DFT results

Sc4RuPd3 (P4/mmm), (110) surface, 6.8 Å film | HISS (remark: doubtful: it includes the strain energy of another functional's geometry) | surface energy per unit area: 1.61 J m⁻²
Ag5SnSe6 (C2/m), (010) surface, 5.8 Å film | PET-OMat-S (machine-learned potential) | surface energy per unit area: 0.38 J m⁻²
MgNbCo₂ (Fm-3m, No. 225), (110) surface plane, 8.4 Å thick | HSE06 hybrid DFT (remark: doubtful: it includes the strain energy of another functional's geometry) | surface energy per unit area: 1.80 J m⁻²
Mg₂AuAg (Fm-3m, No. 225), (110) surface plane, 18.5 Å thick | DFT (PBEsol) | surface energy per unit area: 0.99 J m⁻²
Sc₂Pd₃Au₄ (C2/m, No. 12), (100) surface plane, 8.6 Å thick | r2SCAN meta-GGA | surface energy per unit area: 1.59 J m⁻²
K₂CaSn₂S₄ (C2/m, No. 12), (100) surface plane, 19.5 Å thick | DFT-LDA (remark: doubtful: it includes the strain energy of another functional's geometry) | surface energy per unit area: 0.34 J m⁻²
cesium hydride (CsH) (P6₃/mmc, No. 194), (10-10) surface plane, 7.4 Å thick | DFT-LDA | surface energy per unit area: 0.24 J m⁻²
Fr₂ThI₆ (P-3m1, No. 164), (10-10) surface plane, 14.5 Å thick | HISS (remark: doubtful: it includes the strain energy of another functional's geometry) | surface energy per unit area: 0.05 J m⁻²